Calculated properties

With transition-state theory on RPBE, we obtain for a single Au adatom at a close-packed step of fcc Co(100) (remark: the same calculation in r2SCAN+rVV10 missed its lab check on barriers; only a scale, as the barrier is under 3 kT) a hopping rate per path along the step edge, at its foot, at 400 °C of 1e+11 s⁻¹. With transition-state theory on RPBE with PBEsol's prefactor, we obtain for an isolated Fe adatom at the A-type step (square microfacet) of Pd(111) (remark: the same calculation in r2SCAN+rVV10 missed its lab check on barriers; the adatom is metastable, as it's lower once it enters or rearranges the surface; the slab's magnetism may be an artefact) a hopping rate per path along the step edge, at its foot, at 25 °C of 1700 s⁻¹, a hopping rate per path along the step edge, at its foot, at 100 °C of 140000 s⁻¹, a hopping rate per path along the step edge, at its foot, at 250 °C of 2e+07 s⁻¹ and a hopping rate per path along the step edge, at its foot, at 400 °C of 3.3e+08 s⁻¹. With transition-state theory on r2SCAN+rVV10 with RPBE's prefactor, we obtain for a single Mn atom adsorbed at a close-packed step of Ni(100) (remark: this method missed its lab check on barriers) a hopping rate per path along the step edge, at its foot, at 25 °C of 2.1e+06 s⁻¹, a hopping rate per path along the step edge, at its foot, at 100 °C of 3.7e+07 s⁻¹, a hopping rate per path along the step edge, at its foot, at 250 °C of 9.6e+08 s⁻¹ and a hopping rate per path along the step edge, at its foot, at 400 °C of 5.8e+09 s⁻¹. With transition-state theory on r2SCAN+rVV10, we obtain for a single Co adatom at an A step (with a square microfacet) of Au(111) (remark: this method missed its lab check on barriers) a hopping rate per path along the step edge, at its foot, at 25 °C of 190 s⁻¹, a hopping rate per path along the step edge, at its foot, at 100 °C of 23000 s⁻¹, a hopping rate per path along the step edge, at its foot, at 250 °C of 5.5e+06 s⁻¹ and a hopping rate per path along the step edge, at its foot, at 400 °C of 1.2e+08 s⁻¹. Calculations on an isolated W atom adsorbed at the B-type ledge of Os(0001) (triangular microfacet geometry) with transition-state theory on PBEsol with r2SCAN+rVV10's prefactor (remark: the same calculation in r2SCAN+rVV10 missed its lab check on barriers) yield a hopping rate per path along the step edge, at its foot, at 25 °C of 4.4e-07 s⁻¹, a hopping rate per path along the step edge, at its foot, at 100 °C of 0.0024 s⁻¹, a hopping rate per path along the step edge, at its foot, at 250 °C of 44 s⁻¹ and a hopping rate per path along the step edge, at its foot, at 400 °C of 10000 s⁻¹. Calculations on an isolated Ir adatom at the A-type step (square microfacet) of Re(0001) with transition-state theory on PBEsol with r2SCAN+rVV10's prefactor (remark: the same calculation in r2SCAN+rVV10 missed its lab check on barriers) yield a hopping rate per path along the step edge, at its foot, at 25 °C of 7.7e-12 s⁻¹, a hopping rate per path along the step edge, at its foot, at 100 °C of 4.5e-07 s⁻¹, a hopping rate per path along the step edge, at its foot, at 250 °C of 0.12 s⁻¹ and a hopping rate per path along the step edge, at its foot, at 400 °C of 120 s⁻¹. Calculations on an isolated Ni atom adsorbed at the B-type ledge of Hf(0001) (triangular microfacet geometry) with transition-state theory on PBEsol (remark: the same calculation in r2SCAN+rVV10 missed its lab check on barriers) yield a hopping rate per path along the step edge, at its foot, at 25 °C of 2.9e+10 s⁻¹ and a hopping rate per path along the step edge, at its foot, at 100 °C of 6.8e+10 s⁻¹.